Simulation summary

* GeSi6C7 (No. 160): GFN1-xTB (tight binding) theoretical lowest direct band-gap energy E_dir 2.988 eV